PBEsol run on Cr2HfZrTa2C6 (Pmn21), 2 + 2 superlattice (remark: not the ground state) finished: net spin moment = 0.32 Bohr magnetons per atom
r²SCAN run on PdAuIn3 (#13), 2/2 superlattice finished: atomic volume = 21.2 Å³/atom